DFT results

compound & space group & case & method & remark & result \\
\hline
triclinic Cu$_4$ZnCdSi$_2$S$_4$Se$_4$ & P1, triclinic & uniaxially strained by +1% along [010] & hybrid DFT (HSE06) & - & calculated smallest direct gap 1.984 eV \\
trigonal HgCdSeTe & P3m1, trigonal & uniaxially strained by +2.4% along [1$\bar{1}$00] & DFT (r2SCAN) & - & lattice constant a 4.572 Å; lattice constant c 14.66 Å; density 6.620 g/cm³; mean distance to the nearest neighbour 2.740 Å; shortest distance from Cd to its first shell of neighbours 2.712 Å; longest distance from Cd to its first shell of neighbours 2.859 Å \\
Mo5Pt3Ni2 & Cm & at 10 GPa & DFT (LDA) & - & density of states within about 0.2 eV of the Fermi level 0.830 states/eV per atom \\
MnN2Se2 & P-3m1 & - & rev-vdW-DF2 & - & density of states within about 0.2 eV of the Fermi level 0.259 states/eV per atom; spin polarisation near the Fermi level -48.93 %; largest spin moment on one atom 2.720 μB; magnetocrystalline anisotropy (positive for an easy axis) 0.017 meV/atom; magnetocrystalline anisotropy per volume (positive for an easy axis) 0.135 MJ/m³; orbital moment of the most magnetic element 0.029 μB \\
tetragonal BaCaPd$_2$Si$_2$ & P4mm, tetragonal & using the BaCaNi$_2$Si$_2$ cell parameters & DFT (r2SCAN) & - & density of states within about 0.2 eV of the Fermi level 0.608 states/eV per atom \\
tetragonal LiAg$_2$TaSe$_4$ & I$\bar{4}$, tetragonal & -4.5% [100] uniaxial strain, lateral dimensions fixed & PET-OMat-S+D3(BJ) (machine-learned potential) & - & energy relative to the unstrained cell 8.894 meV/atom; uniaxial stress, positive in tension -2.575 GPa \\
Li4Pb2S5O & Cm & - & hybrid DFT (HSE06) & - & volume 20.7 Å³/atom \\
tetragonal Mg$_3$ZnN$_2$O & P4/mmm, tetragonal & - & DFT (r2SCAN) & - & density 3.897 g/cm³; mean distance to the nearest neighbour 1.962 Å; lattice constant a 3.088 Å; lattice constant c 8.145 Å; mean distance from the Zn site to its 2 nearest neighbours 1.829 Å \\
orthorhombic C$_2$H$_6$IP & Pbca, orthorhombic & - & rVV10 & - & volume 13.3 Å³/atom \\
tetragonal Ni$_5$PdIn$_2$ & I4/mmm, tetragonal & - & DFT (r2SCAN) & - & bulk modulus 169 GPa \\
cubic MoRuCo$_4$ & F$\bar{4}$3m, cubic & - & DFT-PBEsol & doubtful & net moment 0.92 μB/atom \\
cubic Rb$_2$MnFeC$_6$N$_6$ & Fm$\bar{3}$m, cubic & using the Cs$_2$MnFeC$_6$N$_6$ cell parameters & DFT (r2SCAN) & doubtful: a control may not isolate what it is meant to, or may not be quite as described & net moment 0.31 μB/atom \\
MgTiAu4 & Cmmm & - & hybrid DFT (HSE06) & - & energy of formation -0.49 eV/atom \\
Ba2LiAg3Sn4 & P-4m2 & - & PET-OMat-S (machine-learned potential) & - & energy of formation -0.43 eV/atom \\
CaLaFe4Pb4 & P4/mmm & - & SevenNet-0 (machine-learned potential) & - & volume 21.4 Å³/atom \\
hexagonal GdAgGe & P6$_3$/mmc, hexagonal & using the GdCuGe cell parameters & DFT-PBEsol & - & mean distance to the nearest neighbour 2.633 Å; mean distance from the Ag site to its 3 nearest neighbours 2.421 Å \\